| Compound | Symmetry | Case | Method | Remark | Substitution energy E_sub [eV] |
|---|---|---|---|---|---|
| Zr2S | P-3m1, trigonal | Se substituting for S, site fraction 1/9 | LDA | doubtful: it includes the strain energy of another functional's geometry | 1.4 |
| CoVO4 | C2/m, monoclinic | Sn substituting for vanadium, site fraction 1/6 | PBEsol | doubtful | 4.6 |
| Ba2In2O5 | C2/m, monoclinic | Pb substituting for In, site fraction 1/8 | PBEsol | - | 1.9 |
| TiNi5Si | P4/mmm, tetragonal | Co substituting for Ni (12-fold site), site fraction 1/20 | LDA | doubtful: it includes the strain energy of another functional's geometry | 0.0 |
| Cu2HgSiS4 | Pmn2_1, orthorhombic | Cr substituting for Si, site fraction 1/4 | MACE-MPA-0 (machine-learned potential) | - | 0.7 |
| Mg5ZnO6 | R32 | H substituting for O (site 1 of 3), 1 in 24 | r²SCAN-L | doubtful: it includes the strain energy of another functional's geometry | 6.8 |
| Si4C | Imm2, orthorhombic | Bi substituting for Si (site 2 of 5), site fraction 1/40 | rev-vdW-DF2 | doubtful: it includes the strain energy of another functional's geometry | 3.2 |
| Ti3Sn | Pm-3m | Mo substituting for Sn, 1 in 8 | HSE06 | - | 1.3 |
| MgNiZn11 | P-1, triclinic | Co substituting for Zn (next to 10 Zn), site fraction 1/22 | PBEsol | doubtful | -0.6 |
| Zr2Si | I4/mcm, tetragonal | Nb substituting for Si, site fraction 1/8 | PBEsol | - | 3.5 |
| Au6CuInSn8 | P-3m1, trigonal | Bi substituting for Sn (site 2 of 4), site fraction 1/24 | r2SCAN | - | 0.3 |
| LaPd4P2 | P4_2/mnm, tetragonal | Te substituting for P, site fraction 1/8 | r2SCAN | - | 0.7 |